Simulation summary

Formula & Space group & System & Theory & Result \\
\hline
PSbSnSr2 & P21/m & electrons & HSE06 with spin–orbit coupling & maximum S²σ/τ at 300 K 10 ×10¹⁰ W/(m K² s); maximum S²σ/τ at 600 K 27 ×10¹⁰ W/(m K² s); maximum S²σ/τ at 900 K 42 ×10¹⁰ W/(m K² s) \\
Cu2GeMnS4 & Pmn21 & - & r2SCAN meta-GGA & √⟨u²⟩ per Cartesian component for Cu at 298 K 0.123 angstrom; √⟨u²⟩ per Cartesian component for Mn at 298 K 0.113 angstrom; √⟨u²⟩ per Cartesian component for Ge at 298 K 0.089 angstrom; √⟨u²⟩ per Cartesian component for S at 298 K 0.097 angstrom \\